Computed values

Q: What does PBEsol+D3 give for Zn$_{3}$STe$_{2}$ (P3m1, trigonal) (+1% uniaxial strain along [1-100], other dimensions held)?
A: The mean electron mass is 0.11 m_e.

Task: estimate the r2SCAN+D3(BJ) result for skippenite (Bi2Se2Te) (R-3m) (+1.2% uniaxial strain along [0001]).
Answer: mean electron mass 0.15 m_e

Q: What does r2SCAN+D3(BJ) give for C9H9ClO3 (P21) (at 2 GPa) (remark: doubtful)?
A: The mean electron mass is 4.44 m_e.

Task: estimate the r²SCAN result for Sr$_{2}$ScNbO$_{6}$ (P4/mbm, tetragonal) (remark: doubtful).
Answer: mean electron mass 0.50 m_e